Q: What does r²SCAN+rVV10 give for Rb3U3SnSe8 (R-3m)?
A: The calculated width of the forbidden gap in the insulating spin sub-band is 1.90 eV.

Q: What does r2SCAN give for CuIr5Mg2B2 (P4/mbm) (remark: elastically unstable)?
A: The theoretical density is 14.3 g/cm^3.

Task: estimate the r²SCAN+rVV10 result for TmHBrCl (P63mc) (remark: 4f levels left out).
Answer: E_above_hull 2 meV/atom and theoretical density 5.97 g/cm^3

Q: What does r2SCAN give for Sr3TeS2 (P-3m1)?
A: The r2SCAN E_g w/o SOC is 1.93 eV.

Task: estimate the r2SCAN result for V4Cu3S8 (Cm).
Answer: theoretical density 4.25 g/cm^3

Task: estimate the r2SCAN result for Al9Ni3Mg (C2/m).
Answer: elastic tensor component C44 69.7 GPa, elastic tensor component C55 55.2 GPa, elastic tensor component C66 61.1 GPa, elastic tensor component C15 5.9 GPa, elastic tensor component C25 -9.4 GPa and elastic tensor component C35 0.1 GPa

Task: estimate the r2SCAN result for MoWC (P21/c).
Answer: mean ε2 over 800–2500 nm (interband only, no Drude term) 53

Task: estimate the r2SCAN result for CdPt5P (P4/mmm).
Answer: DOS(E_F) 0.39 per eV per atom

Task: estimate the r²SCAN+U+rVV10 result for MnFr2I6 (Fm-3m).
Answer: lightness in the CIE L*a*b* color space 39, a* value -11, CIE b* 2 and chroma C* 12

Task: estimate the r2SCAN result for RuBiSrO6 (P-31c).
Answer: net spin moment 0.00 μB/atom

Q: What does r2SCAN give for Y3CaS4 (I4/mmm) (remark: metallic, and in good metals electrons carry most of the heat)?
A: The bulk-to-shear modulus ratio is 1.69, the speed of sound (longitudinal) is 6.19 km/s, the sound velocity v_T (shear mode) is 3.56 km/s, the mean sound speed is 3.96 km/s, the Debye temperature T_D is 424 K and the minimum lattice thermal conductivity is 0.96 W/mK.

Q: What does r²SCAN+U give for Ni(VO)2(PO4)2·4H2O (I4/m)?
A: The Θ_CW is 44 K.

Q: What does r2SCAN give for ScY2As2 (P4/mbm)?
A: The R(450 nm) is 39 %, the R(550 nm) is 38 %, the R(633 nm) is 41 % and the R(650 nm) is 41 %.

Task: estimate the r2SCAN result for Sn4NiBa3 (Pmmn).
Answer: V/N 33.0 Å³/atom

Task: estimate the r2SCAN result for Y2Ge9 (Pmmn).
Answer: formation enthalpy -0.26 eV per atom

Task: estimate the r2SCAN result for V3Cr3As2 (R32).
Answer: number of electrons in occupied 4p states per As atom 3.7 and DOS-weighted average of E − E_F over occupied As 4p states -5.56 eV

Q: What does r²SCAN+rVV10 give for CuRb2P (Cmcm)?
A: The Bader volume averaged over Rb sites is 27.9 Å3, the Bader volume averaged over Cu sites is 22.7 Å3 and the Bader volume averaged over P sites is 35.1 Å3.

Q: What does r²SCAN+rVV10 give for MgRb2GeTe4 (I-42m)?
A: The number of electrons in occupied 4p states per Rb atom is 6.0, the barycentre of the filled part of the Rb 4p band referenced to the valence band edge E_v is -10.87 eV, the number of electrons in occupied 4s states per Ge atom is 1.4, the barycentre of the filled part of the Ge 4s band referenced to the valence band edge E_v is -8.66 eV, the number of electrons in occupied 4p states per Ge atom is 2.5 and the number of electrons in occupied 5s states per Te atom is 1.8.

Task: estimate the r2SCAN result for Ru3MnZr4 (P4/mmm).
Answer: unscreened free-carrier plasma energy ħω_p 3.89 eV, lowest principal unscreened plasma frequency 3.69 eV, lowest-energy plasmon 12.32 eV, solar energy absorption of an opaque layer 43 %, daylight transmittance of a 10 nm film 22 % and spectral extent of optical hyperbolicity 0.00 eV

Task: estimate the r2SCAN result for Ti5BSb3 (P63/mcm).
Answer: partial DOS of Ti 3d states at E_F per eV and Ti atom 0.58, partial DOS of B 2p states at E_F per eV and B atom 0.092, partial DOS of Sb 5s states at E_F per eV and Sb atom 0.005 and partial DOS of Sb 5p states at E_F per eV and Sb atom 0.038

Task: estimate the r2SCAN result for RaBi2F8 (C2/m).
Answer: Bader volume averaged over Ra sites 26.7 Å3, Bader volume averaged over Bi sites 16.0 Å3 and Bader volume averaged over F sites 14.2 Å3

Task: estimate the r2SCAN result for ZnPt5Ti4 (P4/mmm).
Answer: partial DOS of Ti 3d states at E_F per eV and Ti atom 0.76, partial DOS of Pt 5d states at E_F per eV and Pt atom 0.19 and partial DOS of Zn 3d states at E_F per eV and Zn atom 0.006

Task: estimate the r²SCAN+U shifted to the HSE06 gap result for FeSr3SbO7 (I4mm).
Answer: RI (long-wavelength limit) 1.95, ε_∞ 3.81, refractive index n (λ = 589 nm) 2.00, Δn (long-wavelength limit) 0.008, refractive-index anisotropy at 589 nm 0.014 and optical absorption edge at 1 μm⁻¹ (direct transitions only) 3.54 eV

Q: What does r2SCAN give for Al2Zr2Mg (P4/mbm)?
A: The V/N is 20.2 Å³/atom.